Q: What does r2SCAN+U give for beta-BFO (No. 62)?
A: The C44 is 85.3 GPa, the C55 is 64.4 GPa and the C66 is 99.7 GPa.